First-principles data

1. monoclinic Au3Al (C2/m): r2SCAN elastic constant (C44) 55.9 GPa, elastic constant (C55) 39.6 GPa, elastic constant (C66) 42.2 GPa, elastic constant (C15) -12.3 GPa, elastic constant (C25) -0.5 GPa, elastic constant (C35) -26.4 GPa
2. orthorhombic Zr3NbIn2 (Cmmm): r2SCAN mean interband ε2 from 800 to 2500 nm 36
3. orthorhombic Zr13Bi3 (Amm2): r2SCAN mean Bader charge (Zr) 0.34 e, mean Bader charge (Bi) -1.39 e
4. Li3TaO4 (Pmn21): r2SCAN mean Bader basin volume (Li) 3.0 Å³, mean Bader basin volume (Ta) 11.4 Å³, mean Bader basin volume (O) 17.2 Å³